Computed values

At the GGA-PBEsol level, tetragonal Ge2HfO8Ti (space group #82) ((001) biaxial strain, ε = +1.6%) shows a calculated band gap of 2.46 eV.